First-principles data

MoSe₈W₃ in Imm2, no. 44, +1% biaxial strain in the (001) plane, other dimensions held; PBE+D3(BJ); mean nearest-neighbour distance 2.534 Å; shortest W–neighbor distance in the first coordination shell 2.530 Å; longest W bond length in the first coordination shell 2.542 Å
O₃W in P4/nmm, no. 129; PET-MAD-S 1.6 (machine-learned potential); bulk modulus B 147 GPa; vs lab value: O3W (P21/c): bulk modulus 27 GPa